## NiRb₂P₂ in Cmcm
r²SCAN+rVV10 results
formation energy: -0.56 eV per atom

## NaPH2 in I-4
r2SCAN results
formation energy: -0.25 eV per atom

## ZrBe2Si2 in P-3m1
r2SCAN results
formation energy: -0.25 eV per atom

## ScEu₂SbO₆ in C2/m
r2SCAN results
formation energy: -2.92 eV per atom

## NaInSi2O6 in C2/c
PBE results
formation energy: -2.37 eV per atom

## FeLu₃Na₂K₂O₈ in C2/m
r²SCAN+U results
formation energy: -2.73 eV per atom

## Al₃Pd₂Sc in P6/mmm
r2SCAN results
formation energy: -0.81 eV per atom

## CdTlLiCl₄ in Cmc2₁
r2SCAN results
formation energy: -1.52 eV per atom

## Bi₂La in C2/m
r²SCAN+rVV10 results
formation energy: -0.89 eV per atom

## PtCa₆I₁₀ in P1̄
r²SCAN+rVV10 results
formation energy: -1.63 eV per atom

## Pt₃Hf₅B in P6₃/mcm
r²SCAN+rVV10 results
formation energy: -0.94 eV per atom

## Mn2MoF7 in P-1
r²SCAN+U results
formation energy: -2.82 eV per atom

## AlSc in Fd3̄m
PBE results
formation energy: -0.06 eV per atom

## KYCd2Te4 in C2/m
HSEsol results
formation energy: -1.01 eV per atom

## BiLaO₂Se in I4mm
HSE06+D3 results
formation energy: -2.19 eV per atom

## BiRb₂Cl₄ in I4/mcm
r2SCAN results
formation energy: -1.72 eV per atom